Simulation summary

## α-Al2O3 (R-3c), interstitial Ta, charge -1, spin 1, about C1 symmetry, nucleus: Al with 4 O at 1.81 to 1.91 Å, 2.34 Å from the atom with the most spin
HSE06 results
remark: this charge is never the stable one; the ground state is unsure; the isotropic part lacks core polarization
²⁷Al principal hyperfine constant Aii (smallest in magnitude): -29.5 MHz
intermediate-magnitude principal component of A(²⁷Al): -31.6 MHz
largest-magnitude principal value of the ²⁷Al hyperfine tensor: -34.2 MHz

## wurtzite aluminum nitride (P6_3mc, #186), magnesium on the aluminum site neighboring magnesium on the aluminum site, charge +1, spin 3/2, about C1 symmetry, nucleus: Al with 4 N at 1.87 to 1.90 Å, 3.75 Å from the atom with the most spin
HSE06 results
remark: the isotropic part lacks core polarization
²⁷Al principal hyperfine constant Aii (smallest in magnitude): -8.90 MHz
intermediate-magnitude principal component of A(²⁷Al): -9.99 MHz
largest-magnitude principal value of the ²⁷Al hyperfine tensor: -10.3 MHz